Calculated properties

formula, case, functional, remark, result
Mo(110) with 5.4 Cl per nm² on its terrace, "etch step *MoO2 + *Cl → MoO2Cl(g) (the Mo is an adatom, and takes Cl from the terrace), 1.12 nm² cell", rev-vdW-DF2//r2SCAN+rVV10, not checked against measurements; the initial surface has a lower form, "E(adsorbed product, lowest form found) − E(reactant state) -0.22 eV"
"SiCO glass without hydrogen (carbon content 9 at.%, represented by Si42C10O64)", "reaction Si-O + HF → Si-F + H-O of one molecule with one Si-O bond, for one representative 1.6 Å Si–O bond, attacked Si coordinated by 3 O and 1 C, leaving O by 2 Si, Si–O–Si angle 131°", rev-vdW-DF2 on r2SCAN+rVV10 geometries, the same calculation in r2SCAN+rVV10 missed its lab check on reaction energies; the glass is a bond-switching model; the attacked bond doesn't fully break, energy of the product minus that of the free molecule plus the empty glass 0.58 eV
otherwise H-saturated Si(001)(2×1), "reaction Si2H5* → SiH* + SiH4(g) (elimination from an adsorbed fragment; the group's SiH3 leaves with one of its own H atoms) at the two atoms of one dimer (Si-Si2H5 and Si-H), 2.36 nm² supercell", ωB97M-V//r2SCAN+rVV10 with a CCSD(T) cluster correction, not checked against measurements, "energy of reaction to the separated products 2.09 eV; E_rxn, adsorbed final state, no desorption 1.79 eV; energy required to desorb the gaseous product 0.30 eV"
a-SiO2 (4.1 OH/nm²), "reaction O-H* + Hf(NMe2)4 → O-Hf(NMe2)3* + HNMe2 (Hf(NMe2)4 = tetrakis(dimethylamido)hafnium) at a full inhibitor layer of trimethoxy(phenyl)silane (bound by SiPh(OMe)3 + H* → SiC8H11O2* + CH4O; 2.1 per nm²), surface cell area 1.45 nm²", HSE06-D3(BJ)//r2SCAN+rVV10, not checked against measurements; one patch of a glass that a learned potential made; the slab has a lower form, "final-state energy with products adsorbed, relative to reactants at infinite separation -1.08 eV; reaction energy from the separated reactants to the separated products -1.10 eV"